Computed values

| formula | space group | functional | K0 [GPa] |
|---|---|---|---|
| ordered Sc3Pt2Al0.5Ga0.5 | C2/m | MACE-MPA-0 (machine-learned potential) | 110 |
| Ti6CSb | R-3 | MACE-MPA-0 (machine-learned potential) | 127 |
| SrMg5Te6 | C2/m | PBEsol | 46 |
| NiZnAl | P42/mmc | HSE06 | 113 |